DFT results

crystal, symmetry, functional, result
half-Heusler titanium cobalt antimonide, "F-43m, cubic", r2SCAN+rVV10, density 7.64 g/cm³; energy above competing phases -284 meV/atom; cohesive energy 4.90 eV/atom
monoclinic Pb3Br7, "C2/m, monoclinic", HSE06, theoretical least direct gap 3.04 eV